{"compound": "La2Hf2O7 glass", "system": "reaction La-O + HF → La-F + H-O of one molecule with one La-O bond, at one 2.39 Å La–O bond chosen for a low-energy transition state, attacked La bonded to 8 O, leaving O bonded to 1 Hf and 2 La at 100° and 115° to that bond, in the product", "method": "r2SCAN+rVV10", "remark": "a learned potential made the glass; other bonds change too; the molecule falls apart with no barrier; the attacked bond doesn't fully break", "Bader effective charge of the La being attacked [e]": 2.16, "q_Bader(leaving O) [e]": -1.38, "QTAIM charge of the molecule's F atom [e]": -0.83, "transferred-H Bader charge [e]": 0.65}